Simulation summary

Formula; Space group; Functional; Remark; Mixing enthalpy (reference states: Ca and Ag, both in space group Fm-3m) [meV atom⁻¹]
Ca3Ag; Pm-3m, cubic; PW91; doubtful: it includes the strain energy of another functional's geometry; -33.08
CaAg; P4/mmm, tetragonal; DFT (PBEsol); doubtful: the cell and its end members may not have kept one structure; -293.7